DFT results

ZnInGaO4 (space group R3m), Sb on Zn's site, ordered model, charge +2, 1 unpaired electron by PBEsol (partly with r2SCAN force constants) + T-matrix (remark: not checked against measurements; the defect's scattering is probably a little low; a charged defect's resonance can depend on the cell's size; leaves out scattering by the defect's spin or reorientation; the real, disordered material conducts heat much less well) -> minimum resonant phonon-scattering frequency, sharp or broad, from the phase shifts δ(ω) 2.1 THz
β-carborundum, I at the C position, net charge +1 e by PBEsol (partly with r2SCAN force constants) + T-matrix (remark: not checked against measurements; the defect's scattering is probably a little low; a charged defect's resonance can depend on the cell's size; from a small supercell, whose images affect the defect strongly) -> minimum resonant phonon-scattering frequency, sharp or broad, from the phase shifts δ(ω) 3.3 THz
wurtzite gallium mononitride (space group P63mc, no. 186), Hf at the Ga position, net charge +1 e by HSE06 (partly with r2SCAN force constants) + T-matrix (remark: not checked against measurements; the defect's scattering is probably a little low; a charged defect's resonance can depend on the cell's size; from a small supercell, whose images affect the defect strongly) -> minimum resonant phonon-scattering frequency, sharp or broad, from the phase shifts δ(ω) 3.1 THz
zinc-blende AlAs (space group F-43m), interstitial Zn, charge +2 by PBEsol (partly with r2SCAN force constants) + T-matrix (remark: not checked against measurements; the defect's scattering is probably a little low; a charged defect's resonance can depend on the cell's size) -> minimum resonant phonon-scattering frequency, sharp or broad, from the phase shifts δ(ω) 4.2 THz
AlSb (space group F-43m), interstitial Cu, charge +1 by r2SCAN + T-matrix (remark: not checked against measurements; the defect's scattering is probably a little low; a charged defect's resonance can depend on the cell's size) -> minimum resonant phonon-scattering frequency, sharp or broad, from the phase shifts δ(ω) 1.5 THz
bixbyite diindium trioxide (space group Ia-3, no. 206), As at the In position, In site with S6 symmetry, charge state +2 by r2SCAN + T-matrix (remark: not checked against measurements; the defect's scattering is probably a little low; a charged defect's resonance can depend on the cell's size) -> minimum resonant phonon-scattering frequency, sharp or broad, from the phase shifts δ(ω) 3.9 THz
diamond cubic elemental silicon (space group Fd-3m, no. 227), substitutional Rh impurity, net charge +1 e by PBEsol (partly with r2SCAN force constants) + T-matrix (remark: not checked against measurements; from a small supercell, whose images affect the defect strongly) -> minimum resonant phonon-scattering frequency, sharp or broad, from the phase shifts δ(ω) 2.4 THz
wurtzite aluminium nitride, interstitial Co atom, q = +1, spin state 2S = 2 by HSE06 (partly with r2SCAN force constants) + T-matrix (remark: not checked against measurements; the defect's scattering is probably a little low; a charged defect's resonance can depend on the cell's size; leaves out scattering by the defect's spin or reorientation) -> minimum resonant phonon-scattering frequency, sharp or broad, from the phase shifts δ(ω) 4.7 THz
beta-Ga2O3 (space group C2/m), Sb on Ga's site, octahedral Ga site, neutral by HSE06 (partly with r2SCAN force constants) + T-matrix (remark: not checked against measurements) -> minimum resonant phonon-scattering frequency, sharp or broad, from the phase shifts δ(ω) 1.8 THz
zinc blende gallium monoarsenide (space group F-43m, no. 216), Bi at the As position, electrically neutral by r2SCAN + T-matrix (remark: not checked against measurements) -> minimum resonant phonon-scattering frequency, sharp or broad, from the phase shifts δ(ω) 1.7 THz
B4 zinc monoxide, Pb at the Zn position, electrically neutral by HSE06 (partly with r2SCAN force constants) + T-matrix (remark: not checked against measurements) -> minimum resonant phonon-scattering frequency, sharp or broad, from the phase shifts δ(ω) 1.4 THz
tetragonal rutile tin(IV) oxide, Na at the Sn position, net charge -3 e by HSE06 (partly with r2SCAN force constants) + T-matrix (remark: not checked against measurements; the defect's scattering is probably a little low; a charged defect's resonance can depend on the cell's size; the change in the bonds probably reaches beyond the atoms calculated) -> minimum resonant phonon-scattering frequency, sharp or broad, from the phase shifts δ(ω) 3.1 THz